WCl$_5$ adsorbate on Si–CH$_3$-functionalized α-cristobalite SiO$_2$(101) (Si–CH$_3$: 4.9 nm⁻²) (undissociated, 0.61 molecules/nm²) was studied in r²SCAN+rVV10 (remark: at best metastable, as a reacted form is lower in r2SCAN+rVV10), where its Bader charge on the adsorbate (net, positive for electron loss) equals -0.01 e, its adsorbate-induced shift of the vacuum level equals 0.23 eV and its absolute Hirshfeld spin moment of the adsorbate equals 1.00 μB.
Within r²SCAN, an O atom (bonded to 2 In and 1 Ga; to 3 In and 1 Ga without the defect; 2.77 Å from the defect) at interstitial H (charge -1; as a hydroxyl; nearest metals Ga at 2.3 Å, Ga at 2.6 Å, In at 2.6 Å, In at 2.9 Å and Ga at 3.1 Å) in amorphous In-Ga mixed oxide with a molar In-to-Ga ratio of 1:1 (remark: not checked against measurements; a learned potential made the glass; metals trap two of the electrons, and in HSE06 such forms are almost never as stable as charge +1; includes a lasting rearrangement of the glass; without the cell's charged background, about 0.2 eV higher per unit of positive charge; with the core hole its sign may differ) is found to have an initial-state O 1s core-level shift (CLS) from the mean O binding energy in the defect-free film of -0.20 eV and an O 1s BE shift (initial state only, same atom, defective minus pristine) of -0.49 eV.
The recoil ejection of Si from the surface of Si(100)-(2×1), with one F on each dimer atom (kick along the outward normal to the Si atom, which has 4 Si-Si bonds to the surface and lies 2.71 Å below the highest atom, 1.18 nm² cell at 0 K) was studied in r²SCAN (remark: on a coarse k-mesh that may miss the band edges), where its theoretical initial band gap of the slab (before the kick) equals 1.44 eV.
The complex formed by a fluorine interstitial and titanium at the hafnium position (F$_{\mathrm{i}}$–Ti$_{\mathrm{Hf}}$) in baddeleyite-type HfO$_2$ (charge -2, spin 1/2, about C1 symmetry, nucleus: Ti with 7 O at 1.97 to 2.39 Å, part of the defect and with the most spin) was studied in r²SCAN on HSE06 geometries, where its ∫(ρ↑ − ρ↓) dV over the atom's Voronoi cell equals 0.880 electrons.
an extra Bi atom in amorphous Ru37Ta37N26 (relaxed from the largest voids, mean over sites) was studied in r²SCAN (remark: this method missed its lab check; a learned potential made the glass; single hops understate the barrier to diffusion), where its lowest hopping barrier (single jump) equals 3.50 eV and its E$_{sol}$ at the TS of the minimum-barrier hop (vs. bulk Bi) equals 6.30 eV.
Within RPBE//r²SCAN+rVV10, the reaction Cl(g) → Cl(surface) on initially clean Rh(100) after adsorption of 0.9 Cl atoms per nm² (surface area of 1.15 nm² per cell) (remark: r2SCAN+rVV10 missed its lab check) is found to have a mean reaction energy between zero coverage and this coverage of -3.14 eV.
Ga on Al's site next to interstitial Cu in α-Al2O3 in R-3c (charge 0, spin 1/2, about C3 symmetry, nucleus: Cu with 1 Ga at 2.10 Å, 6 O at 2.12 to 2.17 Å and 1 Al at 2.28 Å, part of the defect, 2.1 Å from the atom with the most spin) was studied in HSE06 (remark: transition-metal guests' couplings missed their lab check; this charge is never the stable one; the orbital term is left out, and may be large), where its ⁶³Cu anisotropic hyperfine constant b (A∥ = a + 2b) equals 79.9 MHz.
Within r²SCAN+rVV10, a C atom (in C6H18N3Sn; bonded to 3 H and N; one of 6 alike) of the adsorbed product of the step O-H* + Sn(NMe2)4 → O-Sn(NMe2)3* + HNMe2 on Ge(100)-(2×1), with one OH and one H on each dimer, and every OH on the same side of the row (coverage 0.78 per nm²) (remark: the product may have lower forms) is found to have a min. C-H bond distance of 1.09 angstrom, a longest C–H bond length of 1.10 angstrom, a d_C-N of 1.45 angstrom and a height h above the top non-H atom of the adsorbate-free slab of 1.9 angstrom.
Within r²SCAN, an O atom (bonded to 1 In, 1 Ga and 1 Zn; 3.11 Å from the defect) at an O vacancy holding one H (charge +1; as H on metal; the missing O was bonded to 2 In, 1 Ga and 1 Zn; nearest metals Ga at 2.1 Å, In at 2.2 Å, Zn at 2.3 Å, In at 2.9 Å and Ga at 3.5 Å) in amorphous indium gallium zinc oxide with an atomic ratio of In:Ga:Zn = 2:3:1 (remark: not checked against measurements; a learned potential made the glass; without the cell's charged background, about 0.2 eV higher per unit of positive charge; with the core hole its sign may differ) is found to have an initial-state O 1s core-level shift (CLS) from the mean O binding energy in the defect-free film of -0.97 eV and an O 1s BE shift (initial state only, same atom, defective minus pristine) of 0.03 eV.
Within HISS, interstitial-type O defect near the boundary of non-crystalline Al$_2$O$_3$ on non-crystalline InGaZn$_4$O$_7$ (5.1 Å into the amorphous Al2O3 from interface 1, bonded to 3 Al at charge 0, bonded to 3 Al at charge -2, Fermi level at the VBM of amorphous InGaZn4O7, against O2 molecules) (remark: one site in one model; not converged with the cell's size; not checked against measurements) is found to have an E$_f$ (q = -2) of 6.10 eV.
Hg on In's site in bixbyite In2O3 in Ia-3 (charge 0, spin 1/2, on the In site with 6 O at a mean 2.19 Å, about C2 symmetry, nucleus: O with 3 In at 2.17 to 2.22 Å and 1 Hg at 2.25 Å, 2.81 Å from the atom with the most spin, mean of 2 alike) was studied in r²SCAN on HSE06 geometries, where its oxygen-17 quadrupole coupling constant (QCC) equals -2.24 MHz and its ∫(ρ↑ − ρ↓) dV over the atom's Voronoi cell equals 0.163 electrons.
Within ωB97M-V/SMD//B3LYP-D4, Ge-Ge bond oxidation by aqueous peracetic acid (Ge cluster model Ge(GeH$_3$)$_2$(OH)-GeH$_3$) (concerted oxidation with 3 additional explicit waters, etchant concentration 1 mol L⁻¹) (remark: this method missed its lab check) is found to have a Gibbs free energy of activation from the separated reactants, 2 × Ge–O formed, Ge–Ge and O–O broken, H transferred, T = 25 °C of 119.4 kJ/mol.
P on Te's site in rhombohedral Bi2Te3 in R-3m (on the 6c site with 3 Bi + 2 Te neighbours at a mean 3.36 Å) was studied in HSE06 + a hydrogenic model with r²SCAN's band mass (remark: spin-orbit coupling matters here, and is left out; not converged with the cell's size; this method missed its lab check), where its transition level ε(0/-) measured from the VBM equals 0.00 eV and its transition level ε(0/-) measured down from the CBM equals 0.86 eV.
Within HSE06, an In vacancy near the heterointerface of In$_{0.5}$Ga$_{0.5}$As grown pseudomorphically on InP(001) (d = 5.1 Å from interface 1 into In$_{0.5}$Ga$_{0.5}$As, NN: 4 As) (remark: one site in one model; a metastable level; the defect moves or rebonds away from this site; this method missed its lab check) is found to have an E$_t$ − E$_v$ (+3/+2), In$_{0.5}$Ga$_{0.5}$As of 0.28 eV, a distance below the In$_{0.5}$Ga$_{0.5}$As CBM of the Fermi level at which charge states +3 and +2 have equal formation energy of 0.24 eV, an E$_t$ − E$_v$ (+3/+2), InP of 0.74 eV, a distance below the InP CBM of the Fermi level at which charge states +3 and +2 have equal formation energy of 0.58 eV, an E$_t$ − E$_v$ (0/-1), In$_{0.5}$Ga$_{0.5}$As of 0.31 eV and a distance below the In$_{0.5}$Ga$_{0.5}$As CBM of the Fermi level at which charge states 0 and -1 have equal formation energy of 0.21 eV.
A Zn atom (bonded to 4 O; 3.43 Å from the defect) at an O vacancy (charge 0; the missing O was bonded to 1 In and 2 Zn; nearest metals Zn at 1.6 Å, Zn at 1.6 Å, In at 1.9 Å, Zn at 3.3 Å and Zn at 3.4 Å) in amorphous In-Zn mixed oxide with a molar In-to-Zn ratio of 1:2 was studied in HSE06 on r²SCAN geometries (remark: such values missed their lab check; a learned potential made the glass), where its QCC C_Q for Zn-67 equals -17.2 MHz.
Within harmonic transition-state theory on optB88-vdW//rev-vdW-DF2, the cleavage of CHCC* into CCC* and H* on Al/Cu-terminated η2-CuAl(001) (setting with b shortest and a longest) (remark: the same calculation in rev-vdW-DF2 missed its lab check on barriers) is found to have a log10 k$_f$(200 °C) in s⁻¹ of -8.7, a log10 k$_f$(300 °C) in s⁻¹ of -4.8, a log10 k$_f$(400 °C) in s⁻¹ of -2.1 and a log10 of the reverse rate constant in s⁻¹ at 300 °C, per site at unit coverages of 5.8.
Within r²SCAN+rVV10, SiH3(NMe2) adsorbed on bare zinc-blende ZnS(110) (coverage 0.82 per nm², intact) is found to have a Bader charge on the adsorbate (net, positive for electron loss) of 0.09 e and an adsorbate-induced shift of the vacuum level of -0.86 eV.
the reaction Ni(iPr-amd)2(g) + SiH2Cl2(g) → NiSi(s) + 2 CH3CH(CH3)NCHCH3(g) + 2 CH3CN(g) + C2H2(g) + 2 H2(g) + 2 HCl(g) (iPr-amd: N,N'-diisopropylacetamidinate) was studied in r²SCAN+rVV10//rev-vdW-DF2 (remark: this method missed its lab check, putting depositions too far uphill), where its electronic contribution to the reaction energy equals 6.50 eV, its Gibbs reaction energy at 200 °C, all gases at 1 bar each equals 0.46 eV, its Gibbs reaction energy at 300 °C, all gases at 1 bar each equals -0.62 eV and its Gibbs reaction energy at 400 °C, all gases at 1 bar each equals -1.69 eV.
Within optB88-vdW on rev-vdW-DF2 geometries, an ordered monolayer of the carboxylic acid C7HF5O2 (R-COOH → RCOO* + ½ H2, R = pentafluorophenyl) on Ag(111) (clean surface) (packing density 3.47 molecules/nm², 2 per supercell) (remark: not checked against measurements) is found to have an energy of reaction per attached molecule starting from the unfunctionalised substrate and the gas (negative if downhill) of -1.02 eV.
Within r²SCAN-D4//ωB97X-D3(BJ), the vapor-phase conversion of MoO$_2$Cl$_2$ and SiF$_4$ into MoO$_2$ClF and SiClF$_3$ by exchange of ligands (remark: not checked against measurements) is found to have a ΔH‡ (298 K, singlet path, vs. separated reactants) of 98.7 kJ/mol.
an antipolar o-Hf$_{0.5}$Zr$_{0.5}$O$_2$ (011) film (Pbca, freestanding, 8 cation layers thick) (cations ordered in alternating Hf and Zr planes, 6 H$_2$O added to each face of the 73 Å² surface cell, Miller indices for a 10.0 × 5.2 × 5.1 Å cell) was studied in r²SCAN+rVV10 (remark: not checked against measurements; some molecules are loosely bound and turn easily; sensitive to the arrangement of H), where its cation layer 7–8 spacing (numbering from the higher-E$_{vac}$ side) equals 1.772 angstrom.
the bond-breaking step that turns adsorbed CHCHCHCHCCH into adsorbed CHCCHCHCHC plus hydrogen adatom on N/Ti-terminated TiN(100) was studied in optB88-vdW//rev-vdW-DF2 (remark: the same calculation in rev-vdW-DF2 missed its lab check), where its activation barrier relative to the adsorbed reactant equals 1.21 eV.
vacancy-compensated Sr-doped Pca2₁ HfO$_2$, Sr on 3.12% of cation sites and vacancies on 1.56% of O sites ((001) film under +2% biaxial strain, one quasirandom Hf$_{31}$SrO$_{63}$ supercell, lowest of the unconstrained polarization-reversal paths found, 32 f.u. reversed) was studied in r²SCAN (remark: not checked against measurements; the path passes a structure below both polar states; its saddle is one of uniform reversal), where its activation barrier for ferroelectric switching equals 13.4 meV per formula unit.
Within TASK on r²SCAN geometries, Zn-doped AlSb (F-43m, 6.25% of Al sites substituted, 1.1×10²¹ cm⁻³) (periodically arranged neutral impurities, cell dimensions from r2SCAN+rVV10 for the undoped crystal, no spin-orbit interaction) (remark: the same calculation in HSE06 missed its lab check) is found to have a theoretical ΔE$_g$ (undoped host, same hole density, jellium background) of 0.039 eV, a hole optical effective mass (undoped host, same hole concentration, jellium background) of 0.437 m0 and a bare plasma frequency ω$_p$ of the pristine host at equal hole density in a uniform neutralising background of 1.84 eV.